First-principles data

r2SCAN+rVV10 predicts that a freestanding (001)-oriented monoclinic ZrO<sub>2</sub> (P21/c) thin film with a thickness of 6 cation layers (bare surfaces) (remark: not checked against measurements) has a mean bond distance from surface O to its 2 nearest-neighbor cations of 2.04 Å, an average Bader charge on surface O atoms bonded to 2 cations of -1.28 e, a mean bond distance from surface O to its 3 nearest-neighbor cations of 2.07 Å, an average Bader charge on surface O atoms bonded to 3 cations of -1.29 e, a mean bond distance from surface O to its 4 nearest-neighbor cations of 2.26 Å and an average Bader charge on surface O atoms bonded to 4 cations of -1.37 e. r2SCAN+rVV10 predicts that a free-standing (101) film of 8 cation layers cut from polar orthorhombic (Pca21) Hf0.5Zr0.5O2 (polar axis c, Hf and Zr in alternate planes, with 2 H2O taken up on each face and 1 × (H⁺ taken off on the positive face and H⁺ added on the negative face) per 37 Å² cell) (remark: not checked against measurements) has a ⟨M–O⟩ bond length of 2-coordinated O at the positive polar (P⁺) termination of 1.98 Å, a mean net Bader charge of O coordinated to 2 metal atoms at the positive polar face of -1.26 e, a ⟨M–O⟩ bond length of 3-coordinated O at the positive polar (P⁺) termination of 2.11 Å, a mean net Bader charge of O coordinated to 3 metal atoms at the positive polar face of -1.32 e, a mean bond distance of OH with 1 neighboring cation at the surface with positive polarization charge of 1.98 Å and an average net Bader charge of 1-fold cation-coordinated OH at the positive polar surface of -0.66 e. r2SCAN+rVV10 predicts that a free-standing (010) slab of nonpolar orthorhombic (Pbcn) HfO<sub>2</sub> with 6 cation layers (indexing cell: 4.9 × 5.7 × 5.2 Å, adsorbates: none) (remark: not checked against measurements) has a mean bond distance from surface O to its 2 nearest-neighbor cations of 2.01 Å, an average Bader charge on surface O atoms bonded to 2 cations of -1.28 e, a mean bond distance from surface O to its 3 nearest-neighbor cations of 2.07 Å and an average Bader charge on surface O atoms bonded to 3 cations of -1.31 e.